formula  symmetry  theory  remark  mixing energy relative to PbO2 and MoO2 in the P42/mnm structure [meV atom⁻¹]
MoPb3O8  Immm  SevenNet-l3i5 (machine-learned potential)  doubtful: the cell and its end members may not have kept one structure  2.929